1. Cr2ZrBa3O9 in P-3m1, no. 164, neutral Li interstitial defect, simulation box of 30 atoms: r²SCAN maximum host-atom displacement 0.354 Å
2. Zn3Mg2S4Te in Cm, no. 8, neutral Cu interstitial defect, simulation box of 30 atoms: r²SCAN maximum host-atom displacement 0.210 Å
3. Al5InN5P in Cm, no. 8, neutral H interstitial defect, simulation box of 36 atoms: r²SCAN maximum host-atom displacement 0.135 Å
4. Pb2UTeO8 in P2_1/c, no. 14, neutral vacancy on the O sublattice (site 1 of 4), simulation box of 24 atoms: HSE maximum host-atom displacement 0.334 Å
5. Al3Zr2Hf2 in Cmmm, no. 65, neutral C interstitial defect, simulation box of 28 atoms: r²SCAN maximum host-atom displacement 0.315 Å
6. Ca4N2ClI in R-3m, neutral Cu interstitial, 32-atom cell: r²SCAN maximum host-atom displacement 0.228 Å
7. ZnLa2Si in P2_1/m, no. 11, neutral C interstitial defect, simulation box of 32 atoms: r²SCAN maximum host-atom displacement 0.610 Å
8. Hf3Ta2Ge3 in P63/mcm, neutral Ne interstitial, 32-atom cell: r²SCAN maximum host-atom displacement 0.218 Å
9. Sn4ZrHf2Au4 in I-42m, no. 121, neutral Au self-interstitial, simulation box of 33 atoms: r²SCAN (remark: doubtful: the result may have an error that comes from the set-up or the analysis) maximum host-atom displacement 2.670 Å
10. ZnNiYSi2 in I-4m2, no. 119, neutral Zn self-interstitial, simulation box of 25 atoms: r²SCAN maximum host-atom displacement 2.126 Å
11. MgYZn4 in P6/mmm, neutral Mg interstitial, 36-atom cell: r²SCAN maximum host-atom displacement 1.049 Å
12. CsMnO6At in P312, neutral Cu interstitial, 27-atom cell: r²SCAN maximum host-atom displacement 0.274 Å
13. YIn7 in Fm-3m, neutral O interstitial, 32-atom cell: r²SCAN maximum host-atom displacement 0.214 Å
14. Ru in R-3m, no. 166, neutral H interstitial defect, simulation box of 36 atoms: r²SCAN maximum host-atom displacement 0.062 Å
15. KH8N3 in C222_1, no. 20, neutral vacancy on the K sublattice, simulation box of 48 atoms: r²SCAN maximum host-atom displacement 0.598 Å
16. PdZr2Hf in P4/mmm, no. 123, neutral Hf self-interstitial, simulation box of 32 atoms: r²SCAN maximum host-atom displacement 1.283 Å